Simulation summary

LAK on r2SCAN geometries gives an In atom (bonded to 5 O; 3.95 Å from the defect) at an O vacancy holding one H (charge +1; as H on metal; the missing O was bonded to 2 Ga and 1 Zn; nearest metals Ga at 1.7 Å, Zn at 1.8 Å, Ga at 2.8 Å, Zn at 3.4 Å and Ga at 3.7 Å) in a-InGaZnO$_{4}$ (low density, 5.24 g/cc) (remark: such values missed their lab check, which had only other elements; a learned potential made the glass; the structure isn't a minimum in HSE06; includes a lasting rearrangement of the glass; the sign means little, as η is near 1) a ¹¹⁵In NMR quadrupolar coupling parameter C_Q of -199 MHz.